Calculated properties

QSGW with the vertex run on In2(CN2)3 [R-3c] finished: vertex-corrected QSGW band gap = 4.89 eV, lowest direct QP bandgap (QSGW incl. vertex correction) = 4.89 eV
QSGW with the vertex run on wurtzite zinc oxide finished: vertex-corrected QSGW band gap = 4.02 eV, lowest direct QP bandgap (QSGW incl. vertex correction) = 4.02 eV [measured: band gap 3.37 eV (wurtzite, bulk), band gap 3.4 eV (wurtzite, 300 K)]